Relaxed structures from a DFT study of an ordered monolayer of the silanetriol C8H20O3Si (O-H* + R-Si(OH)3 → O-Si(OH)2R* + H2O, R = octyl) on hydroxylated monoclinic HfO2(-111), with 2.3 terminal OH and 2.3 bridging OH per nm²

They can include metastable forms, forms that only their symmetry keeps from distorting, and reference structures, such as a clean host or a free molecule. Many lattices were held, and may come from another functional. Learned potentials proposed many of the starting structures, and made any amorphous part.

A slab (16 C, 40 H, 12 Hf, 30 O and 2 Si atoms), relaxed in rev-vdW-DF2 with the first 15 atoms held:
100
Lattice="6.2653 3.6776 0 -5.6051 3.6776 0 0 0 42" pbc="T T F"
H 0.147 4.444 1
O 0.931 4.414 1.553
H 1.708 5.996 1.786
O -4.044 3.063 2.193
O 4.985 4.115 2.716
O -1.425 4.201 2.89
O 1.743 1.993 3.307
Hf -2.37 2.307 3.262
Hf 3.756 2.563 3.466
Hf 0.655 3.842 3.483
O 2.648 4.372 3.526
Hf 0.508 0.409 3.786
O 0.212 5.793 4.186
O -0.556 2.245 4.377
O -3.368 3.201 4.727
O 3.693 2.761 5.431
O 1.011 3.817 5.805
O 0.209 0.304 5.948
Hf -0.121 5.658 6.299
Hf -0.272 2.286 6.579
O -1.386 4.08 6.609
O -2.243 1.671 6.668
Hf -3.352 3.478 6.748
Hf 2.779 3.787 6.99
O 1.776 1.787 7.36
O 1.622 5.633 7.505
O 4.533 2.948 7.845
O -0.311 2.543 8.639
O -3.013 3.414 8.952
O 2.465 3.736 9.1
Hf 1.433 1.668 9.437
O -5.4 3.786 9.814
O 0.025 5.053 9.825
Hf 1.932 5.646 9.754
Hf 4.475 3.179 9.874
Hf -1.25 3.559 10.19
O -2.377 5.329 10.361
O 4.033 5.135 10.694
O 0.604 2.612 11.175
O 1.942 5.866 11.825
O 4.697 2.923 12.046
O -1.955 3.45 12.146
Si -2.747 2.02 12.245
H 3.869 2.626 12.547
H -4.83 3.544 12.57
H 5.294 3.512 12.589
H -2.641 4.738 12.727
Si 0.954 2.172 12.753
O 0.321 0.655 13.022
O 2.576 1.951 13.04
H 0.861 4.36 13.79
H -0.69 3.572 13.911
C 0.386 3.39 14.03
C 3.668 5.018 13.983
H 3.156 4.05 14.092
H -1.543 1.176 14.251
H -2.793 3.382 14.768
H 1.964 6.154 14.76
C -3.217 2.376 14.951
C 0.686 2.973 15.478
H 1.776 2.872 15.641
H 0.265 1.968 15.678
H -0.986 4.077 16.281
H 0.527 4.974 16.281
C -2.997 2.021 16.425
C 0.098 3.972 16.475
H -1.913 1.929 16.622
H 2.838 4.702 16.635
H -4.689 3.158 17.159
H -3.17 4.054 17.15
C -3.605 3.059 17.371
C 0.313 3.601 17.94
H -0.123 2.601 18.138
H 1.397 3.498 18.146
H -1.377 4.724 18.684
H 0.139 5.62 18.693
C -3.406 2.734 18.851
C -0.296 4.624 18.898
H -2.325 2.637 19.063
H 2.422 5.42 19.073
H -5.097 3.881 19.571
H -3.575 4.772 19.568
C -4.015 3.778 19.788
C -0.103 4.282 20.374
H -0.545 3.289 20.585
H 0.978 4.178 20.591
H -1.79 5.425 21.092
H -0.268 6.31 21.103
C -3.823 3.455 21.27
C -0.713 5.321 21.316
H -2.744 3.352 21.482
H 2.001 6.143 21.486
H 0.086 0.924 22.028
H 1.618 1.821 22.022
C 1.172 0.828 22.197
C -0.523 4.976 22.792
H -0.991 4.008 23.036
H 0.547 4.897 23.047
H -4.281 4.251 23.258
H -0.968 5.739 23.45

A slab (16 C, 40 H, 12 Hf, 30 O and 2 Si atoms), relaxed in rev-vdW-DF2 with the first 15 atoms held:
100
Lattice="6.2653 3.6776 0 -5.6051 3.6776 0 0 0 42" pbc="T T F"
H 0.147 4.444 1
O 0.931 4.414 1.553
H 1.708 5.996 1.786
O -4.044 3.063 2.193
O 4.985 4.115 2.716
O -1.425 4.201 2.89
O 1.743 1.993 3.307
Hf -2.37 2.307 3.262
Hf 3.756 2.563 3.466
Hf 0.655 3.842 3.483
O 2.648 4.372 3.526
Hf 0.508 0.409 3.786
O 0.212 5.793 4.186
O -0.556 2.245 4.377
O -3.368 3.201 4.727
O 3.7 2.773 5.433
O 1.011 3.837 5.799
O 0.201 0.296 5.949
Hf -0.121 5.666 6.308
Hf -0.271 2.292 6.566
O -1.386 4.086 6.596
O -2.242 1.676 6.679
Hf -3.353 3.483 6.745
Hf 2.768 3.789 6.993
O 1.77 1.795 7.316
O 1.631 5.628 7.536
O 4.528 2.968 7.86
O -0.277 2.57 8.624
O -3.026 3.496 8.91
O 2.407 3.678 9.098
Hf 1.478 1.646 9.418
O -5.374 3.746 9.834
O 0.003 5.03 9.826
Hf 1.966 5.62 9.769
Hf 4.464 3.243 9.868
Hf -1.269 3.468 10.155
O -2.371 5.339 10.43
O -2.309 1.59 10.472
O 0.535 2.393 11.186
O 1.528 5.486 11.943
O 4.819 3.155 12.143
O -0.972 4.195 12.318
H 3.878 3.18 12.537
H -4.005 3.394 12.551
H 2.131 4.074 12.636
H -1.939 4.309 12.616
Si 1.142 2.027 12.679
O -3.575 4.275 12.731
Si 0.067 5.493 12.677
O 2.335 3.163 13.023
H -0.75 1.024 13.822
H -0.795 2.758 14.013
C -0.116 1.896 14.06
C 0.304 5.513 14.521
H 0.925 4.632 14.771
H 0.932 6.388 14.773
H -1.618 4.662 15.115
H 4.041 2.744 15.19
C -0.964 5.514 15.387
C 0.428 1.774 15.494
H 1.05 0.865 15.607
H 1.102 2.621 15.723
H 4.873 4.579 16.271
H -1.34 2.657 16.36
C -0.722 1.75 16.507
C -0.625 5.43 16.876
H -0.038 4.51 17.059
H 0.048 6.268 17.139
H -2.515 4.607 17.545
H 3.175 2.692 17.617
C -1.84 5.449 17.799
C -0.302 1.67 17.975
H 0.293 0.751 18.147
H 0.375 2.513 18.215
H -2.093 2.608 18.739
H 4.089 4.527 18.679
C -1.502 1.691 18.925
C -1.449 5.371 19.273
H -0.865 4.447 19.447
H -0.761 6.205 19.511
H -3.322 4.569 20.01
H 2.382 2.652 20.061
C -2.634 5.407 20.236
C -1.131 1.626 20.407
H -0.548 0.704 20.604
H -0.451 2.465 20.655
H -2.929 2.582 21.13
H 3.246 4.502 21.086
C -2.347 1.665 21.335
C -2.21 5.343 21.703
H 4.094 2.495 21.912
H -1.632 4.416 21.87
H 1.646 2.659 22.545
H -4.083 4.564 22.507
C 2.219 1.725 22.675
C -1.977 1.611 22.817
H -1.339 2.464 23.1
H 4.85 4.369 23.054
H 3.394 5.31 23.459
H 2.553 1.68 23.723

A slab (16 C, 40 H, 12 Hf, 30 O and 2 Si atoms), relaxed in rev-vdW-DF2 with the first 15 atoms held:
100
Lattice="6.2653 3.6776 0 -5.6051 3.6776 0 0 0 42" pbc="T T F"
H 0.147 4.444 1
O 0.931 4.414 1.553
H 1.708 5.996 1.786
O -4.044 3.063 2.193
O 4.985 4.115 2.716
O -1.425 4.201 2.89
O 1.743 1.993 3.307
Hf -2.37 2.307 3.262
Hf 3.756 2.563 3.466
Hf 0.655 3.842 3.483
O 2.648 4.372 3.526
Hf 0.508 0.409 3.786
O 0.212 5.793 4.186
O -0.556 2.245 4.377
O -3.368 3.201 4.727
O 3.7 2.777 5.434
O 1.013 3.829 5.799
O 0.203 0.302 5.95
Hf -0.12 5.661 6.297
Hf -0.269 2.291 6.573
O -1.388 4.085 6.592
O -2.241 1.675 6.702
Hf -3.356 3.488 6.749
Hf 2.77 3.785 6.998
O 1.772 1.798 7.337
O 1.619 5.628 7.518
O 4.531 2.94 7.865
O -0.267 2.589 8.625
O -3.034 3.499 8.917
O 2.435 3.698 9.109
Hf 1.46 1.679 9.453
Hf 1.961 5.646 9.759
Hf 4.479 3.197 9.876
O -5.381 3.781 9.881
O 0.029 5.076 9.945
Hf -1.269 3.535 10.15
O -2.221 1.579 10.442
O -2.355 5.324 10.434
O 0.586 2.524 11.213
O 1.992 5.54 11.83
O -1.979 3.236 12.135
O 4.222 3.61 12.128
Si 3.565 5.304 12.282
H -4.834 3.369 12.606
H 5.107 3.661 12.624
H -2.391 4.043 12.616
H 3.212 2.442 12.733
Si 0.939 2.024 12.771
O 0.318 0.487 13.02
O 2.562 1.743 13.042
H 0.845 4.209 13.75
H -0.706 3.428 13.959
C 0.372 3.252 14.05
C 3.613 5.139 14.175
H 3.096 4.189 14.405
H -1.602 1.275 14.473
H -2.774 3.544 14.843
H 1.954 6.369 14.861
C -3.233 2.562 15.067
C 0.698 2.93 15.517
H 1.79 2.83 15.666
H 0.268 1.948 15.794
H 0.589 4.984 16.189
H -0.944 4.123 16.253
C 0.138 4.008 16.45
C -3.04 2.259 16.555
H -1.96 2.151 16.77
H 2.778 4.952 16.789
H -4.722 3.431 17.248
H -3.193 4.31 17.229
C -3.641 3.325 17.469
C 0.341 3.731 17.939
H -0.096 2.746 18.194
H 1.423 3.646 18.163
H -1.36 4.9 18.582
H 0.158 5.793 18.575
C -0.285 4.811 18.826
C -3.449 3.026 18.955
H -2.369 2.931 19.174
H 2.378 5.715 19.19
H 0.463 0.51 19.641
H 1.987 1.396 19.638
C -4.062 4.085 19.87
C -0.129 4.551 20.324
H -0.574 3.569 20.577
H 0.946 4.463 20.577
H -1.84 5.72 20.933
H -0.324 6.615 20.934
C -0.769 5.637 21.192
C -3.884 3.781 21.357
H -2.807 3.677 21.579
H 1.934 6.475 21.582
H 0.024 1.271 22.08
H 1.564 2.158 22.08
C 1.107 1.17 22.264
C -0.621 5.381 22.691
H -1.086 4.424 22.979
H 0.441 5.331 22.984
H 1.246 0.929 23.329
H -1.095 6.177 23.287

A slab (8 C, 22 H, 12 Hf, 28 O and 1 Si atoms), relaxed in rev-vdW-DF2 with the first 15 atoms held:
71
Lattice="6.2653 3.6776 0 -5.6051 3.6776 0 0 0 42" pbc="T T F"
H 0.147 4.444 1
O 0.931 4.414 1.553
H 1.708 5.996 1.786
O -4.044 3.063 2.193
O 4.985 4.115 2.716
O -1.425 4.201 2.89
O 1.743 1.993 3.307
Hf -2.37 2.307 3.262
Hf 3.756 2.563 3.466
Hf 0.655 3.842 3.483
O 2.648 4.372 3.526
Hf 0.508 0.409 3.786
O 0.212 5.793 4.186
O -0.556 2.245 4.377
O -3.368 3.201 4.727
O 3.697 2.766 5.434
O 1.012 3.827 5.801
O 0.207 0.3 5.949
Hf -0.118 5.658 6.297
Hf -0.273 2.286 6.576
O -1.388 4.088 6.601
O -2.249 1.676 6.685
Hf -3.357 3.492 6.753
Hf 2.772 3.782 6.994
O 1.766 1.796 7.36
O 1.621 5.626 7.522
O 4.545 2.96 7.86
O -0.307 2.556 8.615
O -3.038 3.498 8.926
O 2.449 3.69 9.095
Hf 1.444 1.692 9.484
Hf 1.954 5.636 9.747
Hf 4.485 3.186 9.873
O -5.361 3.78 9.944
O 0 5.087 9.852
Hf -1.282 3.537 10.148
O -2.197 1.568 10.459
O -2.375 5.343 10.525
O 0.503 2.713 11.099
H 1.04 3.43 11.533
O 1.98 5.069 11.738
O 4.472 3.651 12.103
O -2.103 3.145 12.163
Si 3.558 5.147 12.244
H 4.534 3.069 12.881
H -2.311 3.767 12.883
H -0.005 1.581 13.67
C 3.417 5.11 14.146
H 2.484 5.653 14.394
H 2.546 1.71 14.547
H 3.22 4.065 14.453
C -0.295 1.444 14.73
H -1.637 3.105 14.802
H -0.29 0.352 14.919
C -1.695 2.015 14.976
H 0.76 3.208 15.397
H -0.707 5.611 15.444
C 2.146 1.566 15.574
C 0.728 2.129 15.64
H -3.487 4.152 15.748
H -1.927 1.915 16.056
H 3.031 3.324 16.477
C -1.064 5.452 16.482
C 3.085 2.224 16.59
H 0.376 2.065 16.689
H -1.005 4.365 16.657
H 5.453 3.585 17.296
H 0.91 5.834 17.343
C -0.133 6.173 17.457
H 2.713 2.008 17.61
H -0.434 5.986 18.5

A slab (8 C, 22 H, 12 Hf, 28 O and 1 Si atoms), relaxed in rev-vdW-DF2 with the first 15 atoms held:
71
Lattice="6.2653 3.6776 0 -5.6051 3.6776 0 0 0 42" pbc="T T F"
H 0.147 4.444 1
O 0.931 4.414 1.553
H 1.708 5.996 1.786
O -4.044 3.063 2.193
O 4.985 4.115 2.716
O -1.425 4.201 2.89
O 1.743 1.993 3.307
Hf -2.37 2.307 3.262
Hf 3.756 2.563 3.466
Hf 0.655 3.842 3.483
O 2.648 4.372 3.526
Hf 0.508 0.409 3.786
O 0.212 5.793 4.186
O -0.556 2.245 4.377
O -3.368 3.201 4.727
O 3.708 2.791 5.434
O 1.017 3.838 5.793
O 0.199 0.298 5.95
Hf -0.11 5.656 6.287
Hf -0.271 2.293 6.572
O -1.392 4.087 6.556
O -2.237 1.673 6.731
Hf -3.359 3.494 6.751
Hf 2.75 3.791 7
O 1.772 1.796 7.332
O 1.622 5.638 7.537
O 4.519 2.906 7.861
O -0.232 2.672 8.594
O -3.018 3.546 8.922
O 2.406 3.684 9.093
Hf 1.479 1.709 9.473
Hf 4.505 3.215 9.807
O -5.365 3.784 9.828
Hf 2.05 5.651 9.806
Hf -1.28 3.521 10.123
O 0.081 5.08 10.08
O -2.178 1.508 10.307
O -2.35 5.377 10.522
O 0.488 2.542 11.126
O 2.219 6.03 11.888
H 1.538 6.652 12.213
O -1.517 3.353 12.341
H -2.393 2.858 12.438
Si 0.057 2.781 12.694
H 5.064 3.538 12.757
H 1.433 4.627 12.805
O 0.962 3.957 13.371
C 5.066 4.049 13.746
H 0.952 0.794 13.78
H 4.11 4.605 13.782
H -1.813 5.269 13.842
C -0.009 1.34 13.854
C -1.714 5.724 14.845
H 0.413 6.078 14.764
H 0.005 1.779 14.87
C 5.09 2.993 14.852
H -2.868 3.198 14.896
H 2.961 2.619 15.02
H -0.624 4.076 15.712
H 5.146 3.511 15.829
C -2.732 3.624 15.911
C -1.572 4.618 15.893
H 2.402 4.746 15.88
H -3.674 4.157 16.143
H -1.598 1.955 16.68
C -2.545 2.478 16.907
H -1.471 5.076 16.897
C 2.562 5.157 16.892
H 1.62 5.64 17.2
H 2.744 4.311 17.574
H -2.422 2.896 17.923

A slab (8 C, 22 H, 12 Hf, 28 O and 1 Si atoms), relaxed in rev-vdW-DF2 with the first 15 atoms held:
71
Lattice="6.2653 3.6776 0 -5.6051 3.6776 0 0 0 42" pbc="T T F"
H 0.147 4.444 1
O 0.931 4.414 1.553
H 1.708 5.996 1.786
O -4.044 3.063 2.193
O 4.985 4.115 2.716
O -1.425 4.201 2.89
O 1.743 1.993 3.307
Hf -2.37 2.307 3.262
Hf 3.756 2.563 3.466
Hf 0.655 3.842 3.483
O 2.648 4.372 3.526
Hf 0.508 0.409 3.786
O 0.212 5.793 4.186
O -0.556 2.245 4.377
O -3.368 3.201 4.727
O 3.718 2.807 5.434
O 1.025 3.849 5.797
O 0.198 0.296 5.955
Hf -0.115 5.664 6.301
O -1.397 4.089 6.51
Hf -0.268 2.304 6.571
O -2.228 1.677 6.746
Hf -3.351 3.507 6.742
Hf 2.773 3.778 7.004
O 1.766 1.81 7.308
O 1.641 5.63 7.536
O 4.492 2.856 7.898
O -0.215 2.751 8.586
O -2.984 3.61 8.894
O 2.387 3.671 9.112
Hf 1.491 1.727 9.442
O -5.367 3.797 9.598
Hf 2.015 5.678 9.692
Hf 4.498 3.246 9.889
Hf -1.277 3.554 10.127
O 0.089 5.087 10.11
O -2.234 1.567 10.161
O -2.364 5.367 10.576
O 0.399 2.42 11.153
O 1.999 6.074 11.874
O 5.343 3.831 12.043
H 0.579 6.917 12.101
H -2.739 2.66 12.29
O -1.733 2.897 12.315
H 1.768 5.245 12.341
Si -0.485 1.756 12.37
H 1.364 1.345 13.917
C 0.337 1.735 14.043
H 3.863 4.899 14.224
H 0.439 2.781 14.389
H 5.861 3.511 14.796
C -0.443 0.9 15.081
C -1.906 1.331 15.208
H 1.654 4.705 15.279
H -1.953 2.411 15.449
H 3.535 3.149 15.945
H 0.05 0.973 16.068
C 3.534 4.221 16.223
H -0.652 4.402 16.219
C 2.095 4.731 16.296
H 2.102 5.799 16.591
H 1.205 2.878 16.972
C 1.192 3.95 17.249
H 4.002 4.282 17.225
C -0.25 4.459 17.249
H -0.255 5.532 17.515
H -1.185 2.616 17.952
C -1.165 3.69 18.201
H -2.201 4.063 18.158
H 1.603 4.005 18.276
H -0.819 3.78 19.243

A slab (8 C, 22 H, 12 Hf, 28 O and 1 Si atoms), relaxed in rev-vdW-DF2 with the first 15 atoms held:
71
Lattice="6.2653 3.6776 0 -5.6051 3.6776 0 0 0 42" pbc="T T F"
H 0.147 4.444 1
O 0.931 4.414 1.553
H 1.708 5.996 1.786
O -4.044 3.063 2.193
O 4.985 4.115 2.716
O -1.425 4.201 2.89
O 1.743 1.993 3.307
Hf -2.37 2.307 3.262
Hf 3.756 2.563 3.466
Hf 0.655 3.842 3.483
O 2.648 4.372 3.526
Hf 0.508 0.409 3.786
O 0.212 5.793 4.186
O -0.556 2.245 4.377
O -3.368 3.201 4.727
O 3.715 2.794 5.432
O 1.019 3.85 5.796
O 0.195 0.294 5.955
Hf -0.108 5.661 6.288
O -1.394 4.088 6.527
Hf -0.275 2.3 6.591
O -2.236 1.673 6.742
Hf -3.349 3.508 6.749
Hf 2.759 3.78 6.988
O 1.766 1.804 7.305
O 1.632 5.641 7.545
O 4.502 2.871 7.874
O -0.232 2.714 8.605
O -2.993 3.585 8.916
O 2.389 3.673 9.07
Hf 1.483 1.721 9.45
O -5.378 3.793 9.696
Hf 2.031 5.658 9.698
Hf 4.506 3.235 9.823
O 0.106 5.103 10.147
Hf -1.279 3.553 10.198
O -2.242 1.519 10.252
O -2.348 5.396 10.546
O 0.496 2.468 11.124
O 2.181 6.213 11.853
H -3.146 2.766 12.195
H -4.769 3.161 12.207
O -1.598 3.173 12.303
O -0.587 0.562 12.614
Si -0.28 2.237 12.551
H 2.61 2.071 12.965
H 5.233 3.904 13.416
H 0.923 3.837 13.857
C 2.181 2.073 13.984
C 0.796 2.745 13.981
H -0.655 5.7 13.987
H -3.512 4.686 14.271
H 3.239 3.84 14.608
C 3.15 2.782 14.932
H 1.733 6.053 14.895
H 0.288 2.607 14.954
C -1.067 5.825 15.01
H -1.154 4.794 15.397
H 5.535 4.002 15.56
H -2.166 2.66 15.786
C 1.322 6.07 15.924
C -0.102 6.621 15.893
H 2.713 2.827 15.95
H 1.301 5.016 16.258
H -4.008 4.252 16.51
C -2.574 2.655 16.812
C -4.004 3.193 16.827
H -0.506 6.657 16.923
H 3.728 5.294 17.177
H -1.902 3.258 17.444
H -4.396 3.182 17.861
